Calculated properties

| formula | space group | theory | result |
|---|---|---|---|
| InAu₆Hf | C2/m | r²SCAN | formation energy -0.31 eV per atom |
| Au₂Pd₈Cr | C2/m | r²SCAN | states at the Fermi level 1.10 per eV per atom |
| Ir₆ZrY₅ | Immm | r²SCAN | states at the Fermi level 0.37 per eV per atom |
| BiMg₈ | I4/mmm | r²SCAN | width of hyperbolic range 0.00 eV; mean interband ε2 from 800 to 2500 nm 65 |
| GaMn₄Nb | F-43m | r²SCAN | states at the Fermi level per eV per atom of its element (Nb 4d) 0.69; states at the Fermi level per eV per atom of its element (Mn 3d) 0.77; states at the Fermi level per eV per atom of its element (Ga 4s) 0.023; states at the Fermi level per eV per atom of its element (Ga 4p) 0.34 |
| Nb₆Ta₅Hf | Immm | r²SCAN | plasma frequency 6.42 eV; rms Fermi velocity 4.56 ×10⁵ m/s; resistivity times mean free path 5.83 ×10⁻¹⁶ Ω m²; lowest plasma frequency 5.60 eV; highest plasma frequency 7.16 eV; resistivity times mean free path along best axis 4.68 ×10⁻¹⁶ Ω m² |
| Ti3SnH | Pm-3m | r²SCAN | electrons per atom (filled shells, Ti 3d) 3.0; band centre from the Fermi level (filled shells, Ti 3d) -1.42 eV; electrons per atom (filled shells, Sn 5s) 1.3; band centre from the Fermi level (filled shells, Sn 5s) -8.23 eV; electrons per atom (filled shells, Sn 5p) 3.4; band centre from the Fermi level (filled shells, Sn 5p) -3.08 eV |
| BiBa₂I | R-3m | r2SCAN+rVV10 | hole mass (in the ab plane) 1.6 m_e; hole mass (along c) 2.5 m_e |
| InScMgS₄ | Imma | r²SCAN | r2SCAN gap without the coupling 1.13 eV |
| CoTaTi₄ | Cmmm | r²SCAN | volume 16.1 Å³ per atom |
| GaIn₂Sr | Amm2 | r²SCAN | states at the Fermi level per eV per atom of its element (Sr 4d) 0.34; states at the Fermi level per eV per atom of its element (In 5s) 0.061; states at the Fermi level per eV per atom of its element (In 5p) 0.21; states at the Fermi level per eV per atom of its element (Ga 4s) 0.076; states at the Fermi level per eV per atom of its element (Ga 4p) 0.29 |
| CsSn4O8 | I4/m | r²SCAN | states at Fermi level with spin-orbit coupling 0.09 per eV per atom |
| ZrYBa₂O₆ | C2/m | r²SCAN | nearest neighbours (Zr–O) 2.10 Å; nearest neighbours (Y–O) 2.24 Å; nearest neighbours (Ba–O) 2.73 Å |
| Na3FeSiO4(BO3) | P21/m | r2SCAN+U | energy above hull 41 meV/atom; density 3.03 g/cm³ |
| AcOs2Si2 | I4/mmm | r²SCAN | mean Bader basin volume (Ac) 23.0 Å³; mean Bader basin volume (Os) 22.2 Å³; mean Bader basin volume (Si) 13.9 Å³ |
| Ca4RhIr | C2/c | r²SCAN | states at the Fermi level 0.39 per eV per atom |